{"formula": "monoclinic HfO2", "sg": "P21/c, monoclinic", "case": "interstitial H neighboring interstitial N, spin state with total moment 1 μB for defect charge +1 and 0 μB for defect charge 0, metastable form of the defect at charge 0", "xc": "DFT-HSE06", "remark": "one charge is never the lowest (negative U); such energies were too low in their lab check", "vertical emission energy if radiative (electron capture at charge +1) [eV]": 2.08, "vertical photoionization energy (electron release from charge 0) [eV]": 4.99}
{"formula": "4H-SiC", "sg": "P63mc, hexagonal", "case": "Ni incorporated on the Si sublattice, hexagonal Si site, spin moment 1 μB in charge state +1 and 2 μB in charge state 0", "xc": "HISS", "remark": "such values missed their lab check", "vertical emission energy if radiative (electron capture at charge +1) [eV]": 2.90, "vertical photoionization energy (electron release from charge 0) [eV]": 3.52, "vertical emission energy if radiative (hole capture at charge 0) [eV]": 0.16, "vertical photoionization energy (hole release from charge +1) [eV]": 0.78}
{"formula": "GaN", "case": "K incorporated on the Ga sublattice, total magnetic moment 1 μB for q = -1 and 0 μB for q = -2", "xc": "DFT-HSE06", "remark": "such energies were too low in their lab check", "vertical emission energy if radiative (electron capture at charge -1) [eV]": 0.93, "vertical photoionization energy (electron release from charge -2) [eV]": 2.24, "vertical emission energy if radiative (hole capture at charge -2) [eV]": 0.97, "vertical photoionization energy (hole release from charge -1) [eV]": 2.29}
{"formula": "beta-Si3N4", "sg": "P63/m, hexagonal", "case": "interstitial Si, spin state with total moment 1 μB for defect charge +3 and 0 μB for defect charge +2, metastable form of the defect at charge +2", "xc": "DFT-r2SCAN", "remark": "one charge would lose its carrier to a band; such energies were too low in their lab check", "vertical emission energy if radiative (electron capture at charge +3) [eV]": 4.02, "vertical photoionization energy (hole release from charge +3) [eV]": 0.97}
{"formula": "Si", "case": "Tl on a lattice site, total magnetic moment 1 μB for q = 0 and 0 μB for q = -1", "xc": "DFT-HSE06", "remark": "such energies were too low in their lab check", "vertical emission energy if radiative (electron capture at charge 0) [eV]": 0.81, "vertical photoionization energy (hole release from charge 0) [eV]": 0.33}
{"formula": "α-quartz SiO2", "case": "interstitial N, total magnetic moment 1 μB for q = 0 and 0 μB for q = -1", "xc": "HISS", "remark": "such values missed their lab check", "vertical emission energy if radiative (electron capture at charge 0) [eV]": 1.26, "vertical photoionization energy (electron release from charge -1) [eV]": 6.02, "vertical emission energy if radiative (hole capture at charge -1) [eV]": 2.96, "vertical photoionization energy (hole release from charge 0) [eV]": 7.71}
{"formula": "beta-Ga2O3", "case": "Cr incorporated on the Ga sublattice, at the Ga site with 6 O neighbors (average distance 2.00 Å), spin moment 2 μB in the +1 charge state and 3 μB in the 0 charge state", "xc": "DFT-r2SCAN", "remark": "such energies were too low in their lab check", "vertical emission energy if radiative (electron capture at charge +1) [eV]": 1.37, "vertical photoionization energy (electron release from charge 0) [eV]": 2.98}